Formula	Space group	System	Method	V/N [A^3/atom]
Ca2CuB	R3m	-	SevenNet-l3i5 (machine-learned potential)	23.0
HfNbSi2C4	P3m1	-2.25% biaxial strain in the (0001) plane	DFT-r2SCAN	12.3
monoclinic In3Ga3Sb2P4	Cm, No. 8	under biaxial strain of +0.8% in the (001) plane	DFT-PBEsol	25.4
hexagonal Zr4AlC2P	P-6m2, No. 187	-	DFT-PBEsol	16.2
Ga2BiAs	P-4m2	-	DFT-r2SCAN	27.2
orthorhombic BaMg2O3	Immm, No. 71	-	DFT-r2SCAN	13.2
TiGeO4	I-4m2	-	DFT (LDA)	10.9
tetragonal Pb3ZrTi2O9	P4mm, No. 99	-	DFT-HSE06	13.8